First-principles data

Task: estimate the rev-vdW-DF2 result for SeS2 (P-3m1, No. 164).
Answer: net moment 0.0 μB per atom